First-principles data

According to CHGNet 0.3.0+D3(BJ) (machine-learned potential), the (110) surface of thortveitite (Sc2Si2O7) [C2/m] (10.1 Å film) has a surface energy of 0.9 J/m^2. At the PBEsol level, a (111) slab of L12 InAg3 (4.8 Å thick film) shows a surface energy of 0.8 J/m^2. According to SevenNet-l3i5 (machine-learned potential), a (001) slab of rutile VO2 (5.7 Å thick film) has a surface energy of 1.1 J/m^2. According to rigid-ion Morse (force field), the (100) surface of SiGeO4 [Cmmm] (9.2 Å film) has a surface energy of 2.1 J/m^2. According to vdW-DF2, a (11-20) slab of rhombohedral MnCdTe2 [No. 160] (9.2 Å thick film) (remark: not the ground state; doubtful: it includes the strain energy of another functional's geometry) has a surface energy of 0.4 J/m^2. According to MACE-MPA-0 (machine-learned potential), a (11-20) slab of rhombohedral ScKO2 [No. 166] (7.9 Å thick film) has a surface energy of 0.9 J/m^2. At the r2SCAN level, a (110) slab of cubic BSb (3.7 Å thick film) shows a surface energy of 1.0 J/m^2. At the WC level, a (10-10) slab of hcp Ir [No. 194] (7.1 Å thick film) (remark: doubtful: it includes the strain energy of another functional's geometry) shows a surface energy of 2.6 J/m^2. According to PBE, a (11-20) slab of rhombohedral Co2NbScSb2 [No. 160] (6.3 Å thick film) has a surface energy of 1.8 J/m^2. According to PET-OMAD-S+D3(BJ) (machine-learned potential), a (11-20) slab of hexagonal NbNaSe2 [No. 194] (7.0 Å thick film) has a surface energy of 1.5 J/m^2. According to PET-OMAD-S (machine-learned potential), a (010) slab of orthorhombic Ti2HfN3 [No. 71] (8.7 Å thick film) has a surface energy of 1.4 J/m^2. According to PBEsol, a (100) slab of monoclinic Al6CuRu2 [No. 12] (4.2 Å thick film) has a surface energy of 1.7 J/m^2. At the PBE level, a (110) slab of half-Heusler FeTaSb (14.7 Å thick film) (remark: doubtful) shows a surface energy of 2.0 J/m^2. According to PBE, a (100) slab of tetragonal Ni2YB2C [No. 139] (5.3 Å thick film) (remark: doubtful: it includes the strain energy of another functional's geometry) has a surface energy of 2.2 J/m^2. At the PBEsol level, the (010) surface of Al5PAs4 [Cm] (4.0 Å film) shows a surface energy of 0.7 J/m^2. At the r2SCAN level, a (100) slab of monoclinic AlSc4N5 [No. 12] (9.0 Å thick film) (remark: doubtful: it includes the strain energy of another functional's geometry) shows a surface energy of 3.8 J/m^2.